compound & space group & theory & remark & result \\
\hline
Cr$_{2}$NiRh$_{6}$ & Fmmm & r2SCAN & - & average Bader volume per Cr atom 9.6 Å³; average Bader volume per Ni atom 11.0 Å³; average Bader volume per Rh atom 14.8 Å³ \\
Cl$_{5}$CoTl$_{3}$ & I4/mcm & r²SCAN+U+rVV10 & - & elastic stiffness constant C$_{11}$ 34.7 GPa; elastic stiffness constant C$_{12}$ 14.9 GPa; elastic stiffness constant C$_{13}$ 21.6 GPa; elastic stiffness constant C$_{33}$ 34.9 GPa; elastic stiffness constant C$_{44}$ 15.9 GPa; elastic stiffness constant C$_{66}$ 10.6 GPa \\
ZnZr$_{7}$ & P4/mmm & r2SCAN & - & reflectance (λ = 450 nm) 55 %; reflectance (λ = 550 nm) 60 %; reflectance (λ = 633 nm) 64 %; reflectance (λ = 650 nm) 65 % \\
Cs$_{2}$GeSe$_{3}$ & C2/m & HSE06 & - & calculated band gap E$_{g}$ 2.67 eV \\
GePd$_{4}$Sc$_{2}$Si & Amm2 & r2SCAN & - & absorption cross section per unit volume of a small sphere in water from 400 to 700 nm 16 μm²/μm³; absorption cross section per unit volume of a small sphere in water from 700 to 1350 nm 5.7 μm²/μm³ \\
CuGaNiPt & Pmmm & r2SCAN & metallic, and in good metals electrons carry most of the heat & Wiedemann–Franz electronic thermal conductivity at 300 K 63 W/(m K); Pugh's ratio B/G 2.49; longitudinal sound velocity 4.93 km s⁻¹; sound velocity v$_{T}$ (shear mode) 2.52 km s⁻¹; average sound velocity 2.83 km s⁻¹; characteristic Debye temperature Θ 360 K; amorphous limit of the lattice thermal conductivity 1.0 W/(m K) \\
C$_{15}$H$_{16}$Cl$_{2}$N$_{2}$Pd & P-1 & HSE06 & - & calculated band gap E$_{g}$ 2.76 eV \\
CaNi$_{2}$Si$_{2}$ & I4/mmm & r2SCAN & - & Ca-site V$_{zz}$ -0.67 ×10²¹ V/m²; calcium electric field gradient (EFG) asymmetry parameter 0.00; absolute value of the nuclear quadrupole coupling constant of calcium 0.663 MHz; highest NQR transition frequency for Ca 0.142 MHz; Ni-site V$_{zz}$ -0.48 ×10²¹ V/m²; nickel electric field gradient (EFG) asymmetry parameter 0.00 \\
HfMn$_{2}$ & P6$_{3}$/mmc & r2SCAN & - & compression modulus 85 GPa \\
LaSc5Mg4 & P4/mmm & r2SCAN & - & average net Bader charge per La atom 0.02 e; average net Bader charge per Sc atom 0.73 e; average net Bader charge per Mg atom -0.89 e \\
Au$_{4}$Ba$_{3}$Mg$_{2}$Zn$_{2}$ & P-3m1 & r2SCAN & metallic, and in good metals electrons carry most of the heat & Pugh's ratio B/G 4.97; longitudinal sound velocity 2.70 km s⁻¹; sound velocity v$_{T}$ (shear mode) 1.07 km s⁻¹; average sound velocity 1.22 km s⁻¹; characteristic Debye temperature Θ 119 K; amorphous limit of the lattice thermal conductivity 0.29 W/(m K) \\
Ag$_{2}$F$_{9}$PdRb$_{3}$ & P-3m1 & HSE06 & - & calculated band gap E$_{g}$ 0.00 eV \\
zircon-type ytterbium orthovanadate & - & r2SCAN & - & magnetization 0.15 T \\
Cl$_{12}$Ga$_{2}$Pb$_{5}$ & C2/m & r²SCAN+rVV10 & - & average Bader volume per Pb atom 24.3 Å³; average Bader volume per Ga atom 20.1 Å³; average Bader volume per Cl atom 30.1 Å³ \\
CrFe$_{2}$Ni & I4/mmm & r2SCAN & - & unscreened Drude plasma frequency ħω_p 5.02 eV; lowest plasmon frequency 12.51 eV; solar absorptance of an opaque sample 40 %; visible transmittance T$_{vis}$ at a film thickness of 10 nm 14 %; width of the energy range where the principal components of Re ε differ in sign 0.00 eV; average imaginary part of the interband relative permittivity (800–2500 nm) 22 \\
As$_{2}$IrLa & Cmcm & HSE06 & - & calculated band gap E$_{g}$ 0.00 eV \\